First-principles data

zirconium silicate [I4₁/amd, no. 141], fluorine–vacancy defect pair (F_O–Va_O), charge +3, atom: Zr with 7 O at 2.10 to 2.29 Å and 1 F at 2.22 Å, 2.2 Å from the defect by r²SCAN → Bader charge of Zr (ground state) 2.79 e, change in the Bader charge of Zr (from the perfect crystal) 0.04 e
HZO [Pc, no. 7], magnesium–scandium defect pair (Mg_Hf–Sc_Hf), defect with net charge -1 in the polar orthorhombic polymorph, (001) planes occupied alternately by hafnium and zirconium by r²SCAN → Bader charge of Zr (one atom 4.7 Å from the defect's centre) 2.66 e
baddeleyite (zirconia), fluorine–silicon defect pair (F_O–Si_Zr), defect charge -1, O site with CN = 4, host d(O–Zr) = 2.15–2.27 Å by r²SCAN → Bader charge of Zr (one atom 4.0 Å from the defect's centre) 2.63 e, Bader charge of Zr (one atom 4.1 Å from the defect's centre) 2.65 e, Bader charge of O (one atom 4.9 Å from the defect's centre) -1.36 e, Bader charge of O (one atom 5.3 Å from the defect's centre) -1.30 e
Zr on Ru's site in amorphous Ru70Ta30, mean over sites by r²SCAN (remark: a learned potential made the glass) → Bader charge of Zr 1.41 e, Bader volume of Zr 12.6 Å³, magnetic moment of Zr 0 μB, distance from Zr to its nearest atom 2.56 Å
hydroxylated MgO(111) substrate with 13.1 × 10¹⁴ bridging OH groups/cm², Zr atom (bonded to 4 Cl, and to 3 O of the surface) of intact adsorbed ZrCl4, θ = 1.09 nm⁻² by r²SCAN on r²SCAN+rVV10 geometries → Bader charge of Zr (ground state) 2.50 e, Bader charge of Zr (with the core hole, counting its charge) 2.42 e, adsorbate's gain of Bader electrons with the core hole (which overstates the charge transfer) 0.37
tungsten carbide [P6̄m2, no. 187], zirconium at the tungsten position (Zr_W) by r²SCAN → Bader charge of Zr 1.82 e, magnetic moment of Zr 0 μB, relaxation volume 4.9 Å³, shortest Zr-C distance 2.28 Å, shortest Zr-W distance 2.85 Å
pristine β-Si₃N₄(0001), Zr atom (bonded to 3 N and C, and to 3 N of the surface) of intact adsorbed ZrCp(NMe2)3, θ = 0.67 nm⁻² by r²SCAN on r²SCAN+rVV10 geometries (remark: the surface is metastable, as it has a lower form; partly dissociated, with a bond stretched by over 18%) → Bader charge of Zr (ground state) 2.40 e